First-principles data

With DFT-PBE, we obtain for the ScBN2(0 0 1) surface (space group C2/m) (14.6 Å film) a γ_surf of 0.47 J/m2.
With MACE-MPA-0 (machine-learned potential), we obtain for the Mg2ZnSi3N6(0 1 0) surface (space group Cm) (4.6 Å film) a γ_surf of 1.41 J/m2.
Calculations on the chalcopyrite zinc tin diphosphide(1 1 0) surface (space group I-42d) (8.0 Å film) with DFT-PBE yield a γ_surf of 0.72 J/m2.
With PET-MAD-S 1.6 (machine-learned potential), we obtain for the KHgAs(11-20) surface (space group P63/mmc) (9.0 Å film) a γ_surf of 0.36 J/m2.
With r2SCAN+D3(BJ), we obtain for the (11-20) surface of ScGa3C3 (space group P-6m2) (5.1 Å film) (remark: doubtful: it includes the strain energy of another functional's geometry) a γ_surf of 0.96 J/m2.
With optB88-vdW, we obtain for the hcp elemental rhodium(10-11) surface (6.2 Å film) (remark: doubtful: it includes the strain energy of another functional's geometry) a γ_surf of 2.33 J/m2.
Calculations on the MgHf2N3I(1 1 0) surface (space group P4/mmm) (4.5 Å film) with PET-OMat-S (machine-learned potential) yield a γ_surf of 0.40 J/m2.
Calculations on the (100) surface of FeNiTlS2 (space group I-4m2) (5.5 Å film) with DFT-PBE (remark: not the ground state; doubtful: it includes the strain energy of another functional's geometry) yield a γ_surf of 0.52 J/m2.
With SevenNet-l3i5 (machine-learned potential), we obtain for the monoclinic Bi2Pd(0 1 0) surface (6.4 Å film) a γ_surf of 0.45 J/m2.
In experiments on InP (F-43m), the surface energy is 0.86 J/m² (single crystal, (110) face, indentation bend fracture). With revPBE, we obtain for the (110) surface of rock-salt InP (space group Fm-3m) (9.7 Å film) a γ_surf of 0.52 J/m2.
With PBEsol+D3(BJ), we obtain for the β-tritin tetranitride(0001) surface (8.6 Å film) (remark: doubtful: it includes the strain energy of another functional's geometry) a γ_surf of 1.98 J/m2.
With DFT-r2SCAN, we obtain for the CuPt-ordered Ga2AsSb(11-20) surface (space group R3m) (8.3 Å film) (remark: doubtful: it includes the strain energy of another functional's geometry) a γ_surf of 0.56 J/m2.
Calculations on the Ru2GeSi(0 0 1) surface (space group P21) (14.3 Å film) with PET-OMat-S (machine-learned potential) yield a γ_surf of 2.03 J/m2.
With WC, we obtain for the TaVRu2(1 1 0) surface (space group P4/mmm) (10.3 Å film) (remark: doubtful: it includes the strain energy of another functional's geometry) a γ_surf of 2.90 J/m2.
Calculations on the alpha-PbO2-type tin(IV) oxide(1 0 0) surface (space group Pbcn) (4.8 Å film) with DFT-PBE yield a γ_surf of 1.38 J/m2.
Calculations on the wurtzite aluminium arsenide(11-20) surface (6.0 Å film) with DFT-r2SCAN (remark: doubtful: it includes the strain energy of another functional's geometry) yield a γ_surf of 0.84 J/m2.
With DFT-PBE, we obtain for the (111) surface of cubic K2PtBr6 (space group Fm-3m) (5.8 Å film) a γ_surf of 0.05 J/m2.
With DFT-r2SCAN, we obtain for the Ga5As2Sb3(1 0 0) surface (space group Imm2) (6.3 Å film) a γ_surf of 0.62 J/m2.
With MACE-MPA-0 (machine-learned potential), we obtain for the RuFe2Ni(1 1 0) surface (space group P4/mmm) (8.4 Å film) a γ_surf of 2.00 J/m2.
With DFT-r2SCAN, we obtain for the MgCdZn3Se5(1 0 0) surface (space group Imm2) (6.1 Å film) a γ_surf of 0.46 J/m2.
Calculations on the CoPdGeSi(1 1 0) surface (space group P4mm) (9.3 Å film) with DFT (LDA) (remark: doubtful: it includes the strain energy of another functional's geometry) yield a γ_surf of 1.26 J/m2.
With DFT-PBE, we obtain for the Ge5STe4(0 1 0) surface (space group Cm) (6.2 Å film) a γ_surf of 0.31 J/m2.
With PET-OMAD-S (machine-learned potential), we obtain for the Ga3As2Sb(0 1 0) surface (space group Imm2) (6.3 Å film) a γ_surf of 0.66 J/m2.
With PET-MAD-S 1.6 (machine-learned potential), we obtain for the (11-20) surface of InAlAsSb (space group R3m) (5.8 Å film) (remark: doubtful: the cell's symmetry or starting geometry may have kept it from a lower structure) a γ_surf of 0.47 J/m2.
With DFT-PBE, we obtain for the SrPtAs(11-20) surface (space group P63/mmc) (6.4 Å film) a γ_surf of 0.91 J/m2.
With DFT-PBEsol, we obtain for the AgCd(11-20) surface (space group P-6m2) (9.0 Å film) a γ_surf of 0.87 J/m2.
When Ge (Fd-3m) is measured, the surface energy is 1.06 J/m² ({111} implied). Calculations on a (0001)-oriented surface of germanium (Ge) (space group P63/mmc) (12.4 Å film) with PET-OMAD-S (machine-learned potential) yield a γ_surf of 0.39 J/m2.
Measurements on SiO2 (phase not stated) find a mean surface energy of 0.287 J/m² (surface free energy in vacuo). With DFT-r2SCAN, we obtain for the rutile-type silicon(IV) oxide(1 1 0) surface (14.8 Å film) a γ_surf of 1.46 J/m2.
With DFT-PBEsol, we obtain for the ScAlN2(0 1 0) surface (space group Cm) (15.2 Å film) (remark: doubtful: it includes the strain energy of another functional's geometry) a γ_surf of 1.87 J/m2.
With revPBE, we obtain for the Au3In(1 0 0) surface (space group I4/mmm) (8.3 Å film) (remark: doubtful: it includes the strain energy of another functional's geometry) a γ_surf of 0.54 J/m2.
Calculations on the W2Mo3(1 0 0) surface (space group C2/m) (19.4 Å film) with DFT (LDA) (remark: doubtful: it includes the strain energy of another functional's geometry) yield a γ_surf of 3.39 J/m2.
With DFT-PBEsol, we obtain for the NbCrGe(10-10) surface (space group P-62m) (11.6 Å film) (remark: doubtful) a γ_surf of 2.76 J/m2.